First-principles data

Q: What does HSE06 on r²SCAN geometries give for an O atom (bonded to 1 In, 1 Ga and 2 Zn at 1.86 to 2.43 Å) in amorphous In-Ga-Zn oxide (In:Ga:Zn = 5:1:3) (defect-free, quenched sample 1) (remark: such values missed their lab check; a learned potential made the glass)?
A: The electric quadrupole coupling constant C_Q of the O-17 nucleus is -2.97 MHz.

Q: What does TASK give for B2 ZnAu (remark: not checked against measurements; the lattice has imaginary phonons at 295 K in one or more functionals)?
A: The spin-summed Fermi surface area is 36.7 Å⁻², the average Fermi velocity is 16.9 ×10⁵ m/s and the density of states at the Fermi level is 0.211 states/(eV atom).

Q: What does r²SCAN+rVV10 give for the reaction Mo(PhEt)2 → C16H19Mo* + H* (by C-H scission; Mo(PhEt)2 = bis(ethylbenzene)molybdenum) at a full inhibitor layer of aniline (bound by aniline → C6H6N* + ½ H2; 2.6 per nm²) on bare Mo(110) (1.54 nm² cell) (remark: not checked against measurements; a spectator ligand has slipped on or left its metal; an unconfirmed saddle; the inhibitors move aside, over an unknown barrier)?
A: The E_TS − E_IS, with the adsorbed state as initial state (IS) is 2.82 eV.

Task: estimate the r²SCAN+rVV10 result for Y-substituted Al0.67Sc0.33N in the zinc blende structure, with an Y cation site fraction of 8.33% (stress-free, one quasi-random Al28Sc16Y4N48 cell) (remark: not checked against measurements).
Answer: total energy relative to the wurtzite structure 132.7 meV per formula unit